Simulation summary

Q: What does r2SCAN meta-GGA give for an O atom (bonded to 1 In, 1 Ga and 1 Zn at 1.84 to 2.12 Å) in In-Ga-Zn oxide (amorphous, 1:1:2 metal atomic ratio) (defect-free, melt-quenched sample 3) (remark: such values missed their lab check; a learned potential made the glass)?
A: The ¹⁷O quadrupolar coupling constant C_Q is 3.68 MHz and the EFG asymmetry parameter η is 0.62.

Task: estimate the r2SCAN+rVV10 result for the band of the C-C stretch of CH bonded to two C (the higher in wavenumber of 2 such; one mode per cell) at the reacting site after the step O-H* + Hf(MeCp)2Me(OMe) → O-Hf(MeCp)2(OMe)* + CH4 on hydroxylated α-Al2O3(0001), with 15.3 bridging OH per nm² (1.4 nm² cell) (remark: such values missed their lab check in r2SCAN+rVV10; the product may have lower forms).
Answer: harmonic frequency 1547 cm^-1 and harmonic wavenumber after deuteration (H → D) 1500 cm^-1

Q: What does DFT (PBEsol) give for selenium on the oxygen site (SeO) in wurtzite ZnO (electrically neutral)?
A: The on-site force constant of Se along the softest direction is 12.7 eV/Å², the intermediate principal value of the onsite force-constant tensor Φ_ii of the selenium atom is 12.8 eV/Å² and the largest eigenvalue of the on-site force-constant matrix of Se is 12.8 eV/Å².

Task: estimate the ωB97M-V//r2SCAN+rVV10 result for Ti(NMe2)4 adsorbed on Si(100)-(2×1), with one NH2 and one H on each dimer, and every NH2 on the same side of the row (molecularly adsorbed at 0.85 per nm²) (remark: not checked against measurements).
Answer: binding energy to the surface (negative if bound) -0.75 eV

Task: estimate the r2SCAN+rVV10 result for a ferroelectric o-phase (Pca21) Hf0.5Zr0.5O2 (001) layer between two grounded Mo (110) contacts (8 cation planes thick, ordered alloy, bcc Mo strained to fit the film, abrupt single-domain model, polarization counted from cubic fluorite, with 1/2 N added for each outermost cation at its top interface, polarized away from the top interface, at the interface that the polarization points toward) (remark: not checked against measurements).
Answer: number of contacts per unit area between film Zr and electrode Mo atoms 13.9 per nm², minimum d(Zr–Mo) across the interface (film Zr, electrode Mo) 2.80 Å and average Zr(film)–Mo(electrode) bond length 3.19 Å

Q: What does PBEsol ΔSCF on r2SCAN+rVV10 geometries give for a surface Al atom (bonded to 6 Ni and 2 Al, and to N of the adsorbate; 0.2 Å above the adsorbate-free surface's top heavy atom) beside intact adsorbed HNMe2 on bare NiAl(110) (coverage 1.08 per nm²) (remark: its lab check passed, but had no case like this)?
A: The binding energy offset of the aluminum 2p3/2 photoemission peak from the substrate's own peak is 0.30 eV.

Q: What does r2SCAN + T-matrix and Boltzmann transport give for hydrogen on the nitrogen site (HN) in wurtzite AlN in P6_3mc (q = -1, spin 1/2, relaxed to a structure like H_i + adjacent vacancy, phonon-electron scattering omitted, mean over directions) (remark: this method missed its lab check on dopants that give free carriers; the defect's scattering is probably a little low; leaves out scattering by the defect's spin or reorientation; the change in the bonds probably reaches beyond the atoms calculated)?
A: The defect concentration at which κ_latt(300 K) is 10% below its defect-free value is 2.1e+18 cm⁻³ and the defect concentration at which κ_latt(300 K) is 50% below its defect-free value is 3.3e+19 cm⁻³.

Task: estimate the ωB97M-V/SMD//B3LYP-D4 with no outer waters result for [Ni(C4H4O4)(H2O)5](aq) (octahedral, triplet, ligand bound by 1 carboxyl O; ligand, in any protonation state: succinate).
Answer: q_IAO(Ni) 1.39 e, intrinsic atomic orbital charge on the succinate ligand -1.59 e, ⟨q_IAO⟩ of the H₂O ligands 0.04 e, IAO charge on the most positive H 0.433 e and spin density condensed to the nickel atom 1.78

Task: estimate the RPBE//rev-vdW-DF2 result for the reaction Ru(dmpd)2* + O* → Ru(CH3C(CH)CHC(CH2)CH3)(dmpd)* + OH* on Ru(0001) (dmpd: 2,4-dimethylpentadienyl) (remark: this method puts whole depositions too far uphill).
Answer: ΔE of reaction with adsorbates at infinite separation -1.10 eV

Q: What does HSE06+D3(BJ)//r2SCAN+rVV10 give for an adsorbed magnesium cluster of 4 atoms on single-layer WSe2 (most stable structure located, not reacted with the substrate) (remark: the same calculation in r2SCAN+rVV10 missed its lab check)?
A: The average energy per atom needed to remove all atoms of the cluster from the surface to vacuum as free atoms is 0.77 eV and the fragmentation energy into adsorbed clusters of 2 and 2 atoms is 0.81 eV.

Q: What does r2SCAN+rVV10 give for (3-aminopropyl)triethoxysilane adsorbed on bare TiN(100) (molecularly adsorbed at 0.56 per nm²)?
A: The net charge of the adsorbed species by Bader partitioning is -0.09 e and the ΔΦ_ads is -0.92 eV.

Q: What does CCSD(T)//ωB97X-D3(BJ) give for the gas-phase dissociative ionization e⁻ + NiOF → NiO⁺ + F + 2 e⁻ (remark: not checked against measurements; some of this molecule's thresholds have a large triples correction)?
A: The 0 K thermochemical limit for the reaction is 13.76 eV.

Task: estimate the PBE0-D3(BJ)//ωB97X-D3(BJ) result for the gas-phase oxidative addition Ir(MeCp) + Si2H6 → Ir(MeCp)(SiH3)2 (remark: the same calculation in ωB97M-V missed its lab check on transition metals' reaction enthalpies; strong spin-orbit coupling is left out).
Answer: molar reaction enthalpy Δ_rH at T = 298 K -355.1 kJ mol⁻¹

Q: What does ωB97M-V//ωB97X-D3(BJ) give for the gas-phase dissociative electron attachment e⁻ + SiH3Ph → SiH3⁻ + Ph (remark: not checked against measurements)?
A: The 0 K thermochemical limit for the reaction is 2.75 eV.

Q: What does r2SCAN-D4/SMD//B3LYP-D4 give for Si-H scission by F⁻ (aq., Si(SiH3)(OH)2-H cluster for Si) (3 additional explicit water molecules, 1 M etchant, associative pathway, not the lowest path found) (remark: this method missed its lab check)?
A: The free energy of activation ΔG_act (25 °C, max. rise from reactants or any prior minimum) is 42.5 kJ mol⁻¹.

Task: estimate the HSE06-D3(BJ) on r2SCAN+rVV10 geometries result for a stack of two oppositely oriented PtSe2 monolayers in the AbC CbA arrangement (biaxial strain of +2%, stacking sequence read from the bottom up, capital letters denote anions) (remark: not checked against measurements; sensitive to the layer spacing, which this method didn't relax).
Answer: E − E(AbC AcB) 233.97 meV per unit cell